DFT results

compound  space group  case  functional  remark  result
a-SiO2 slab with 4.1 surface OH per nm²  -  reaction O-H* + CoCp2 → O-Co(C5H5)* + CpH (CoCp2 = bis(cyclopentadienyl)cobalt) at a full inhibitor layer of (dimethylamino)trimethylsilane (bound by SiMe3(NMe2) + H* → SiC3H9* + C2H7N; 2.8 per nm²), 1.45 nm² supercell, gas pressure 10 Pa  transition-state theory on r2SCAN+rVV10  not checked against measurements; a higher saddle may lie on the way; a spectator ligand has slipped on or left its metal; from a constrained structure, not a true saddle; one patch of a glass that a learned potential made; the slab has a lower form; with estimated vibrations  log10 of the backward rate constant (s⁻¹) at 250 °C 11.7
the reaction Ru(Me-amd)2(CO)2(g) + 1/2 SiH(CH3)3(g) → Ru(s) + 1/2 Si(CH3)3(N(C(CH3)(NCH3))(CH3))(g) + 2 CH3NHCHCH2(g) + 2 CO(g) + 1/2 N2(g)  -  Me-amd: N,N'-dimethylacetamidinate  RPBE//rev-vdW-DF2  this method missed its lab check, putting depositions too far uphill  electronic reaction energy ΔE_r 1.77 eV; reaction free energy ΔG(T = 200 °C, p_i = 1 bar for each gas) -0.85 eV; reaction free energy ΔG(T = 300 °C, p_i = 1 bar for each gas) -1.36 eV; reaction free energy ΔG(T = 400 °C, p_i = 1 bar for each gas) -1.86 eV
clean NiSi(010) surface (indexed in Pnma with b as the shortest axis)  -  C atom (bonded to O and Co; one of 2 alike) of intact adsorbed Co(CO)3(NO), surface coverage 0.89 nm⁻²  RPBE ΔSCF on r2SCAN+rVV10 geometries  its lab check passed, but had no case like this; the thin slab distorts; the surface is metastable, as it has a lower form; partly dissociated, with a bond stretched by over 18%; a bond of the surface opens  C 1s core-level binding energy relative to E_F (calibrated against one experimental peak) 286.20 eV
hydroxyl-covered (0001) face of alpha-Al2O3 with 15.3 bridged OH groups/nm²  -  band of the bend of OH bonded to two Al (the highest in wavenumber of 4 such; one mode per cell) at the reacting site after the step O-H* + O-HfCl3* → (O)2HfCl2* + HCl (earlier: HfCl4 binds at O-H and loses Cl as HCl), in-plane cell area of 1.4 nm²  r2SCAN+rVV10  not checked against measurements; the product may have lower forms  surface-normal component of the infrared intensity per cell 0.7 km/mol
the gas-phase dissociative ionization e⁻ + InCl2(dmp) → InCl2⁺ + dmp + 2 e⁻  -  dmp: 3-dimethylaminopropyl  B2GP-PLYP-D3(BJ)//ωB97X-D3(BJ)  not checked against measurements  0 K thermochemical limit for the reaction 11.74 eV
reaction SiH2Cl2* → SiHCl2* + H* on Si-terminated CoSi2(111) precovered with 6.3 CH2CHCH2 per nm²  -  in-plane cell area 1.12 nm²  harmonic transition-state theory on RPBE//rev-vdW-DF2  the surface itself rearranges; the search may have missed a lower arrangement of the layer; the barrier may be too low, as DFT didn't follow the whole path; a lower path may have been missed  decadic logarithm of the reactive sticking coefficient at 300 °C in the absence of blocking by the layer -29.1
tetragonal NiZn  -  (101)-oriented single crystal, current direction [010], completely diffuse boundary scattering at the surfaces  r2SCAN + a Boltzmann size-effect model  not checked against measurements; its bulk resistivity comes from a calculation that missed its lab check  resistivity of a 5 nm wide square wire at 295 K 43.1 μΩ·cm; resistivity of a 10 nm wide square wire at 295 K 24.0 μΩ·cm; resistivity of a 20 nm wide square wire at 295 K 14.2 μΩ·cm
cubic BAs  F-43m  Sb on B's site, charge +2, no free-carrier scattering, 1e20 defects/cm³  r2SCAN + T-matrix and Boltzmann transport  this method missed its lab check on dopants that give free carriers  average defect scattering rate of 1.5 THz phonons from the force-constant difference alone 0.15 ns⁻¹; average defect scattering rate of 2 THz phonons from the force-constant difference alone 0.54 ns⁻¹; average defect scattering rate of 3 THz phonons from the force-constant difference alone 4.9 ns⁻¹; average defect scattering rate of 4 THz phonons from the force-constant difference alone 63 ns⁻¹; average defect scattering rate of 6 THz phonons from the force-constant difference alone 57 ns⁻¹; average defect scattering rate of 8 THz phonons from the force-constant difference alone 28 ns⁻¹
gas-phase dissociative ionization e⁻ + Hthd → thd⁺ (rearranged) + H + 2 e⁻  -  parent molecule: 2,2,6,6-tetramethyl-3,5-heptanedione (enol), thd: the neutral radical of the 2,2,6,6-tetramethyl-3,5-heptanedionato ligand  PBE0-D3(BJ)//ωB97X-D3(BJ)  -  0 K thermochemical limit for the reaction 10.21 eV
SiMe3Cl adsorbed on bare β-Mo2N(001)  -  coverage 0.69 per nm², intact  rev-vdW-DF2  the surface is metastable, as it has a lower form; at best metastable, as a reacted form is lower in r2SCAN+rVV10  d_min(Cl_ads-Mo_surf) 2.65 Å
CH3CH(CH3)OH* -> CH3CH(CH3)O* + H* on γ-TiAl(110) with Al termination  -  -  rev-vdW-DF2  not checked against measurements  reaction energy at infinite separation of the adsorbed species -1.22 eV
TaPd2  Immm  -  DFT-HSE06  not checked against measurements  G/A (ballistic) across (111) 0.869 ×10¹⁵ S/m²; orientation-averaged ballistic conductance per unit area 0.776 ×10¹⁵ S/m²
additional ruthenium atom in the amorphous Ta3N5 matrix  -  averaged over the lowest-energy site in each cell  PBEsol on r2SCAN geometries  not checked against measurements; a learned potential made the glass; charge or spin leaves the guest in some cells  charge-state transition level (2+/1+) referenced to the VBM 1.00 eV; charge-state transition level (1+/0) referenced to the VBM 1.12 eV
zinc blende AlN with Sc on 16.7% of the cation sites  -  stress-free, one quasi-random Al40Sc8N48 cell  r2SCAN+rVV10  not checked against measurements  relative energy with respect to the wurtzite phase 76.1 meV per formula unit
SiF2/Si(100)-p(2×2), clean surface with buckled dimers  -  molecularly adsorbed at 0.85 per nm²  RPBE-D3//r2SCAN+rVV10  the same calculation in r2SCAN+rVV10 missed its lab check  adsorption energy, defined as E(adsorbate/surface) − E(surface) − E(free adsorbate) -1.93 eV
amorphous InGaZnO4 of low density (4.75 g/cm³)  -  Zn atom (bonded to 3 O at 1.81 to 2.01 Å), defect-free, quenched sample 8  DFT-r2SCAN  such values missed their lab check; a learned potential made the glass; the sign means little, as η is near 1  ⁶⁷Zn NQCC (C_Q) -46.8 MHz; asymmetry parameter η of the electric field gradient tensor 0.92
the reaction Ir(cod)* → Ir* + cod* on Al/Ir-terminated IrAl(110)  -  cod: 1,5-cyclooctadiene  harmonic transition-state theory on optB88-vdW//rev-vdW-DF2  the same calculation in rev-vdW-DF2 missed its lab check on barriers; a much lower path may exist; DFT didn't follow the whole path  log10 k_fwd (s⁻¹) at 200 °C -13.5; log10 k_fwd (s⁻¹) at 300 °C -8.9; log10 k_fwd (s⁻¹) at 400 °C -5.7; log10 k_b (s⁻¹ per site, unit coverages) at 300 °C 4.0
hydroxylated (-111) face of monoclinic-phase ZrO2 bearing 4.5 bridging OH groups per square nanometer  -  O atom (bonded to C; one of 5 alike) of intact adsorbed Mo(CO)6, surface coverage 0.75 nm⁻²  r2SCAN ΔSCF on r2SCAN+rVV10 geometries  its lab check passed, but had no case like this  binding energy E_b of the oxygen 1s level with respect to the vacuum level of the surface without adsorbates (calibrated to one measured line) 539.22 eV; O 1s binding energy shift relative to the substrate peak 4.56 eV; initial-state O 1s chemical shift referenced to the substrate signal 3.60 eV; core-hole screening contribution to the O 1s BE shift relative to the substrate signal 0.96 eV
zinc-blende aluminum phosphide  F-43m  Ge substitutional on Al (Ge_Al), charge state +1, free-carrier scattering neglected, defect concentration 1 × 10²⁰ cm⁻³  r2SCAN + T-matrix and Boltzmann transport  this method missed its lab check on dopants that give free carriers; the defect's scattering is probably a little low  average defect scattering rate of 1 THz phonons from the force-constant difference alone 0.0082 ns⁻¹; average defect scattering rate of 1.5 THz phonons from the force-constant difference alone 0.049 ns⁻¹; average defect scattering rate of 2 THz phonons from the force-constant difference alone 0.18 ns⁻¹; average defect scattering rate of 3 THz phonons from the force-constant difference alone 1.7 ns⁻¹; average defect scattering rate of 4 THz phonons from the force-constant difference alone 9.4 ns⁻¹; average defect scattering rate of 6 THz phonons from the force-constant difference alone 13 ns⁻¹
SiO2 on Si(110)  -  Si atom (bonded to 3 O at 1.61 to 1.64 Å and 1 Si at 2.38 Å; 1.1 Å from the defect's centre; 4.1 Å into the amorphous SiO2 from the interface) at an O vacancy (charge 0; 4.7 Å into the amorphous SiO2 from the interface) in a stack  HSE06 ΔSCF  atoms' shifts narrowly missed their lab check; one small model of the interface; the frozen core made Si's shifts 12% too large in test molecules  defect-induced shift in the Si 2p binding energy of the same atom -0.66 eV
free-standing (-101) slab of monoclinic (P21/c) HfO2 with 8 cation layers  -  added O coverage of 1 per 35 Å² on each face, bound as peroxide  one-shot HSE06 on r2SCAN+rVV10 orbitals and geometries  not checked against measurements; the k-mesh can miss a band edge  electron affinity from the bulk CBM, averaged over both surfaces 3.35 eV
gas-phase reaction BHCl2 → BHCl + Cl  -  -  PBE0-D3(BJ)  not checked against measurements  molar enthalpy of reaction at 298 K 504.6 kJ/mol; molar reaction entropy at 298 K, 1 bar 137 J/(mol K)
gas-phase dissociative electron attachment e⁻ + Hf(OEt)2 → Hf(OEt) + OEt⁻  -  -  CCSD(T)//ωB97X-D3(BJ)  not checked against measurements  0 K thermochemical limit for the reaction 3.63 eV
dissociative electron ionisation of isolated SiCl2(OH)2 (products: SiCl2(OH), OH⁺, 2 e⁻)  -  -  r2SCAN-D4//ωB97X-D3(BJ)  not checked against measurements  0 K thermochemical limit for the reaction 18.40 eV
clean Mo(110)  -  surface Mo atom (bonded to 10 Mo, and to Cl of the adsorbate; level with the adsorbate-free surface's top heavy atom; one of 9 alike) beside reacted SnCl4 (split into Sn (on Mo) and 4 × Cl (on Mo)), surface coverage 0.89 nm⁻²  r2SCAN on r2SCAN+rVV10 geometries  other products may be lower  Bader effective charge of molybdenum in the ground state 0.15 e; Bader atomic charge q(Mo) in the core-hole final state, hole charge counted -0.28 e; full span of initial-state Mo 3d5/2 XPS shifts within the set of like atoms (highest − lowest) 0.06 eV
gaseous GeH2  -  name: germylene  ωB97X-D3(BJ)  -  ω_harm (mode 1 of 3, numbered by increasing wavenumber) 959 cm⁻¹; ω_harm (mode 2 of 3, numbered by increasing wavenumber) 1969 cm⁻¹; ω_harm (mode 3 of 3, numbered by increasing wavenumber) 1973 cm⁻¹
iridium  Fm-3m  freestanding 0.67 nm (111) film, 3-atomic-layer slab, ordered F adsorption on the top side at a coverage of 7.8 × 10¹⁴ atoms/cm²  DFT-r2SCAN  -  separation of atomic planes 1 and 2 from the top after relaxation 2.147 Å; separation of atomic planes 2 and 3 from the top after relaxation 2.173 Å
In-doped layered hexagonal AlN (41.7% of cation sites, layers held flat)  -  fully relaxed Al28In20N48 supercell, one special quasi-random structure  HSE06 on r2SCAN+rVV10 geometries  not checked against measurements  valence-band-edge shift from the wurtzite phase, referenced to the anions 0.65 eV; conduction band minimum relative to that of the wurtzite phase, anion-aligned 0.18 eV
the aqueous cleavage of the Si-F bond of Si(OSiH3)3-F (a cluster model of fluorinated SiO2) by OH⁻  -  3 further explicit waters, etchant at 1 mol/L, associative path  ωB97M-V/SMD//B3LYP-D4  this method missed its lab check; rough, as its top isn't a saddle  activation free energy at 25 °C (largest rise from the reactants or any earlier minimum) 42.8 kJ/mol; log10 of the per-bond transition state theory rate in s⁻¹ at 25 °C in 1 M etchant 5.3; dilute-limit log k at 25 °C (k = second-order Eyring rate constant per bond in M⁻¹ s⁻¹) 5.3
LaRu4B4  P4_2/n  crystal structure from r2SCAN  HSE06 + Boltzmann transport with a constant relaxation time  the same calculation in r2SCAN missed its lab check on Hall coefficients for a constant mean free path  ordinary R_H at 295 K (H ∥ a, low-field limit, negative if electron-like) 8.92 ×10⁻¹⁰ m³/C; ordinary weak-field Hall coefficient at 295 K with the field along the c axis (negative for electron-like carriers) 3.61 ×10⁻¹⁰ m³/C; orientation-averaged normal Hall coefficient at 295 K (low field, negative for n-type conduction) 7.15 ×10⁻¹⁰ m³/C
gaseous MnCl(CO)2⁻  -  quartet, anion of: dicarbonylchloromanganese  ωB97X-D3(BJ)  a ground state's spin is unsure  Hirshfeld charge on Mn 0.04 e; Hirshfeld charge on Cl -0.44 e; Hirshfeld charge on each CO ligand -0.30 e; spin population (Hirshfeld) of the manganese atom 3.57; spin population (Hirshfeld) of the chlorine atom 0.09; Hirshfeld α − β electron population per carbonyl ligand -0.33
[GeF2(OH)2(H2O)2] species in an aqueous medium  -  octahedral, spin multiplicity 1  ωB97M-V/SMD//B3LYP-D4 with no outer waters  -  net atomic charge of germanium from intrinsic atomic orbitals 1.79 e; ⟨q_IAO⟩ of the F ligands -0.62 e; average OH ligand charge (IAO) -0.49 e; mean IAO fragment charge per aquo ligand 0.22 e; partial charge on the most positive H atom from intrinsic atomic orbital analysis 0.445 e